r²SCAN run on V_O + 2F defect close to the Si4O5N2/Si(001) interface, 0.6 Å into the amorphous Si4O5N2 from interface 1 (remark: one site in one model; its depth differs with its charge; not checked against measurements) finished: binding energy (positive if bound) relative to 2 separate atoms of interstitial F 4.7 Å into the amorphous Si4O5N2 (Fermi level at the VBM of Si) = 4.61 eV, binding energy (positive if bound) relative to 2 separate atoms of interstitial F 4.7 Å into the amorphous Si4O5N2 (Fermi level at mid-gap of Si) = 3.85 eV, binding energy (positive if bound) relative to 2 separate atoms of interstitial F 4.7 Å into the amorphous Si4O5N2 (Fermi level at the CBM of Si) = 3.09 eV